First-principles data

Compound & System & Functional & Remark & Energy of the transition state less that on the clean surface, both relative to the gas [eV] \\
\hline
reaction Ru(cymene)(chd)* + O* → Ru(cyclo[CH2CHCHCHCHCH])(cymene)* + OH* on Ru(10-15) precovered with 5.9 O per nm² & 1.69 nm² cell, chd: 1,3-cyclohexadiene, cymene: p-cymene & RPBE//rev-vdW-DF2 & the barrier may be far too high, as the path may not begin at the reactant's lowest pose; the layer rearranges into a higher form than its reference, and a lower one may exist; the search may have missed a lower arrangement of the layer; the clean surface's cell may differ in width & 4.01 \\
reaction RhCp(CO)2* → Rh(CO)2* + (Cp)* on Rh(211) precovered with 7.9 NH per nm² & simulation cell of 1.78 nm² in the surface plane & RPBE//rev-vdW-DF2 & the clean surface's value is doubtful & 2.79 \\
surface reaction IrF6_ads → IrF5_ads + F_ads on Ir(211) with 3.7 × 10¹⁴ cm⁻² of preadsorbed B & simulation cell of 1.09 nm² in the surface plane & rev-vdW-DF2 & this method missed its lab check on clean surfaces' barriers; the clean surface was searched harder than the layer; the clean surface's value is doubtful; further bonds break past the saddle & -1.20 \\